First-principles data

[r2SCAN+rVV10 with PBEsol's Born charges and ε∞] anatase TiO₂ supercell of 16 formula units with 1 Ti replaced by Pb and 2 H added interstitially, minimum-energy configuration among those examined, no residual stress, sp. gr. C2, anatase parent-cell axes (a ≤ b), monodomain at constant strain and 0 K (remark: this method missed its lab check): dielectric constant along b between fields of ±1 MV/cm = 43.5, field-induced polarization at 1 MV/cm along the b axis, for the stiffer field polarity = 3.75 μC cm⁻², energy storage density at 1 MV/cm along b, in the stiffer direction = 1.88 J/cm³, field-induced polarization at 1 MV/cm along b in the softer sense = 3.78 μC cm⁻², energy storage density at 1 MV/cm along b, in the softer direction = 1.89 J/cm³
[r2SCAN+rVV10 with PBEsol's Born charges and ε∞] rutile phase of TiO₂, monodomain P1 phase at 0 K, epitaxially strained in the (101) plane to match SnO₂, ideal rutile parent axes, fixed-strain conditions (remark: this method missed its lab check; functionals disagree on how polar it is; the cell is polar, so this may be a frozen ferroelectric's response; undoped rutile TiO2 comes out much too soft): through-thickness large-signal dielectric constant κ for a ±1 MV/cm field swing = 126, polarisation response to a 1 MV/cm field normal to the film, in the less polarisable sense = 10.93 μC cm⁻², capacitive energy density at 1 MV/cm (E ⊥ film plane, stiffer bias direction) = 5.52 J/cm³
[PBEsol] TiO₂ in the rutile structure with Ti partially replaced by Pb and Ta (1 and 2, respectively, in 16 formula units), lowest-energy arrangement identified, unstressed, P1, a ≤ b in the ideal rutile setting, single-domain constant-strain response at 0 K (remark: the same calculation in r2SCAN+rVV10 missed its lab check; the rutile cell can't hold a distortion that may lower it; seems to include a switch that may be irreversible; the cell is polar, so this may be a frozen ferroelectric's response; the gap is narrow, which makes responses unsure; undoped rutile TiO2 comes out much too soft): differential permittivity along c averaged over fields from −1 to +1 MV/cm = 333, ΔP_c at 1 MV/cm (E ∥ c, stiffer sense) = 21.28 μC cm⁻², W_st at 1 MV/cm (along c, stiffer sense) = 9.25 J/cm³, polarization change ΔP from 0 to 1 MV/cm along the softer of the ±c directions = 37.45 μC cm⁻², stored energy density at 1 MV/cm along c (softer field polarity) = 12.45 J/cm³
[r2SCAN+rVV10 with PBEsol's Born charges and ε∞] rutile cell of 16 TiO₂ formula units with 1 Ti replaced with In and 1 Li inserted interstitially, lowest-energy arrangement identified, unstressed, P1, a ≤ b in the ideal rutile setting, single-domain constant-strain response at 0 K (remark: this method missed its lab check; the rutile cell can't hold a distortion that may lower it; undoped rutile TiO2 comes out much too soft): differential permittivity along c averaged over fields from −1 to +1 MV/cm = 171, ΔP_c at 1 MV/cm (E ∥ c, stiffer sense) = 14.05 μC cm⁻², W_st at 1 MV/cm (along c, stiffer sense) = 6.77 J/cm³, polarization change ΔP from 0 to 1 MV/cm along the softer of the ±c directions = 16.11 μC cm⁻², stored energy density at 1 MV/cm along c (softer field polarity) = 8.12 J/cm³
[LDA] TiO₂ in the rutile structure with Ti partially replaced by Mg and Sb (1 and 2, respectively, in 16 formula units), lowest-total-energy arrangement found, relaxed lattice and positions, Fmm2, b ≥ a in ideal rutile axes, uniform single domain at 0 K, cell held fixed (remark: the same calculation in r2SCAN+rVV10 missed its lab check; the rutile cell can't hold a distortion that may lower it; functionals disagree on whether it's polar; undoped rutile TiO2 comes out much too soft): differential permittivity along c averaged over fields from −1 to +1 MV/cm = 215, ΔP_c at 1 MV/cm (E ∥ c, stiffer sense) = 18.03 μC cm⁻², W_st at 1 MV/cm (along c, stiffer sense) = 6.90 J/cm³, polarization change ΔP from 0 to 1 MV/cm along the softer of the ±c directions = 19.94 μC cm⁻², stored energy density at 1 MV/cm along c (softer field polarity) = 7.61 J/cm³
[PBEsol] CaTiO₃ perovskite with 2 Na on Ca sites and 1 oxygen vacancy per 8 f.u., lowest-energy configuration found, zero stress, space group P1, pseudocubic axes a ≤ b ≤ c, single-domain response at 0 K and constant strain (remark: the same calculation in r2SCAN+rVV10 missed its lab check; the perovskite cell's tilts and polarity may come from its cation order; seems to include a switch that may be irreversible; the cell is polar, so this may be a frozen ferroelectric's response; r2SCAN+rVV10 overestimates undoped CaTiO3's permittivity): differential permittivity along c averaged over fields from −1 to +1 MV/cm = 169, ΔP_c at 1 MV/cm (E ∥ c, stiffer sense) = 11.81 μC cm⁻², W_st at 1 MV/cm (along c, stiffer sense) = 3.94 J/cm³, polarization change ΔP from 0 to 1 MV/cm along the softer of the ±c directions = 17.97 μC cm⁻², stored energy density at 1 MV/cm along c (softer field polarity) = 4.12 J/cm³
[PBEsol] TiO₂ in the rutile structure with Ti partially replaced by Dy and Ta (1 and 1, respectively, in 16 formula units), stress-free monoclinic cell (Cm), most stable ordering examined, axes of the rutile prototype with a ≤ b, constant-strain values for one domain at 0 K (remark: the same calculation in r2SCAN+rVV10 missed its lab check; the rutile cell can't hold a distortion that may lower it; functionals disagree on how polar it is; undoped rutile TiO2 comes out much too soft): dielectric constant along b between fields of ±1 MV/cm = 282, field-induced polarization at 1 MV/cm along the b axis, for the stiffer field polarity = 23.00 μC cm⁻², energy storage density at 1 MV/cm along b, in the stiffer direction = 10.71 J/cm³, field-induced polarization at 1 MV/cm along b in the softer sense = 26.69 μC cm⁻², energy storage density at 1 MV/cm along b, in the softer direction = 12.55 J/cm³
[r2SCAN+rVV10 with PBEsol's Born charges and ε∞] rutile TiO2 with 1 Mg for Ti and 1 W for Ti in 16 formula units, lowest arrangement found, stress-free, space group Fmm2, the ideal rutile cell's axes a ≤ b, single domain at 0 K and fixed strain (remark: this method missed its lab check; functionals disagree on how polar it is; the cell is polar, so this may be a frozen ferroelectric's response; undoped rutile TiO2 comes out much too soft): differential permittivity along c averaged over fields from −1 to +1 MV/cm = 220, ΔP_c at 1 MV/cm (E ∥ c, stiffer sense) = 17.55 μC cm⁻², W_st at 1 MV/cm (along c, stiffer sense) = 7.38 J/cm³, polarization change ΔP from 0 to 1 MV/cm along the softer of the ±c directions = 21.14 μC cm⁻², stored energy density at 1 MV/cm along c (softer field polarity) = 9.30 J/cm³
[LDA] Be-alloyed rock-salt SrO containing 4 Be in place of Sr per 16 formula units, monodomain at 0 K and constant strain, one unstressed quasi-random configuration, SG P1, pseudocubic lattice parameters a ≤ b ≤ c (remark: not checked against measurements): dielectric constant along b between fields of ±1 MV/cm = 12.9, induced dielectric polarization P_ind (E ∥ b, 1 MV/cm) = 1.05 μC cm⁻², charged energy density for a b-axis field of 1 MV/cm = 0.53 J/cm³
[LDA] (La, Na) co-doped CaTiO₃ perovskite (1 La and 1 Na on Ca sites per 8 f.u.), 0 K clamped monodomain response, lowest-energy atomic arrangement found, zero-stress geometry in Pm, axes a_pc ≤ b_pc ≤ c_pc (remark: the same calculation in r2SCAN+rVV10 missed its lab check; the perovskite cell's tilts and polarity may come from its cation order; the cell is polar, so this may be a frozen ferroelectric's response; r2SCAN+rVV10 overestimates undoped CaTiO3's permittivity): large-signal permittivity along a over ±1 MV/cm = 133, electric-field-induced polarisation in the a direction at 1 MV/cm = 11.73 μC cm⁻², a-axis stored energy density U at 1 MV/cm = 5.21 J/cm³
[r2SCAN+rVV10 with PBEsol's Born charges and ε∞] rutile cell of 16 TiO₂ formula units in which cerium replaces 1 of the titanium atoms, stress-free, space group Cm, the ideal rutile cell's axes a ≤ b, single domain at 0 K and fixed strain (remark: this method missed its lab check; the rutile cell can't hold a distortion that may lower it; functionals disagree on how polar it is; seems to include a switch that may be irreversible; the cell is polar, so this may be a frozen ferroelectric's response; undoped rutile TiO2 comes out much too soft): large-signal permittivity along a over ±1 MV/cm = 309, a-axis polarisation induced by a field of 1 MV/cm in the less polarisable sense = 21.38 μC cm⁻², dielectric energy density under 1 MV/cm applied in the less polarizable sense along a = 7.59 J/cm³, P(1 MV/cm) − P(0) along a in the softer sense = 33.21 μC cm⁻², energy storage density (ESD) at 1 MV/cm in the softer of the ±a directions = 7.51 J/cm³
[r2SCAN+rVV10 with PBEsol's Born charges and ε∞] rutile TiO2 with 4 P for Ti and 1 Ti vacancy in 12 formula units, lowest arrangement found, stress-free, space group C2, the ideal rutile cell's axes a ≤ b, single domain at 0 K and fixed strain (remark: this method missed its lab check; the rutile cell is partly reconstructed; undoped rutile TiO2 comes out much too soft): differential permittivity along c averaged over fields from −1 to +1 MV/cm = 21.2, field-induced polarization at 1 MV/cm along the c axis = 1.79 μC cm⁻², W_st (1 MV/cm, E ∥ c) = 0.89 J/cm³
[PBEsol] perovskite BaTiO₃:K,Nb with 4 K_Ba and 4 Nb_Ti per 8 formula units, single SQS cell, no applied stress, space group Cc, pseudocubic a ≤ b ≤ c, one domain, 0 K, clamped lattice (remark: the same calculation in r2SCAN+rVV10 missed its lab check; the cell is polar, so this may be a frozen ferroelectric's response): differential permittivity along c averaged over fields from −1 to +1 MV/cm = 111, ΔP_c at 1 MV/cm (E ∥ c, stiffer sense) = 7.35 μC cm⁻², W_st at 1 MV/cm (along c, stiffer sense) = 3.02 J/cm³, polarization change ΔP from 0 to 1 MV/cm along the softer of the ±c directions = 12.13 μC cm⁻², stored energy density at 1 MV/cm along c (softer field polarity) = 5.14 J/cm³
[r2SCAN+rVV10 with PBEsol's Born charges and ε∞] Al_Mg + V_Mg co-doped rocksalt MgO (4 and 2 per 16 f.u.), most stable configuration found, fully relaxed (zero stress), space group C2/m, a ≤ b ≤ c in pseudocubic setting, single domain, clamped, 0 K (remark: not checked against measurements; r2SCAN+rVV10 misses the rise in permittivity seen in real (Be,Mg)O films): large-signal permittivity along a over ±1 MV/cm = 29.1, electric-field-induced polarisation in the a direction at 1 MV/cm = 2.49 μC cm⁻², a-axis stored energy density U at 1 MV/cm = 1.21 J/cm³
[LDA] perovskite-type BaTiO₃/CaTiO₃ superlattice with (111) interfaces, m = 3, n = 1 alternating cation planes, zero-stress cell, space group P1, pseudocubic axes ordered a ≤ b ≤ c, one domain, 0 K, fixed strain (remark: the same calculation in r2SCAN+rVV10 missed its lab check; the cell is polar, so this may be a frozen ferroelectric's response): dielectric constant perpendicular to the layers from a finite difference between ±1 MV/cm = 153, polarization induced by 1 MV/cm normal to the layers, in the stiffer sense = 9.38 μC cm⁻², energy density stored by a 1 MV/cm field perpendicular to the layers, in the stiffer (less polarizable) sense = 4.12 J/cm³, induced polarisation at 1 MV/cm normal to the layers, in the softer sense = 17.62 μC cm⁻², dielectric energy density at 1 MV/cm normal to the layers, softer field direction = 9.42 J/cm³